Simulation summary

At the r2SCAN meta-GGA level, LaAl2Ge2 (0001) (#164) shows a surface formation energy of 0.8 J/m². According to r2SCAN meta-GGA, SrZrO3 (#62) has a net spin moment of 0.0 Bohr magnetons per atom. At the r2SCAN+rVV10 level, ilmenite-type TiSnO3 (0001) shows an E_vac − E_VBM (semilocal DFT) of 4.65 eV and an electron affinity χ from a semilocal functional of 3.39 eV. At the the study of a defect (r2SCAN, against HSE06's band edges) level, the H_{i} defect in LaCuSe2 (#14) shows a defect formation enthalpy at mid-gap EF under the growth conditions most favourable to the defect of 1.54 eV and a defect formation energy of the +1 hydrogen interstitial at the valence band edge with respect to gaseous H2 of 0.97 eV.